Computed values

crystal	symmetry	method	result
BaCaSn₂O₆	P4/mmm	rigid-ion Morse (force field)	lowest optical phonon at the zone centre (negative if imaginary) -42.29 cm⁻¹
WFeIr₂	P4/mmm	MACE-MPA-0 (machine-learned potential)	volume 14 Å³ per atom